First-principles data

- Sc3Cd2In (P4/mmm, no. 123), -1.2% biaxial strain parallel to (100): DFT-r2SCAN atomic volume 21.9 A^3/atom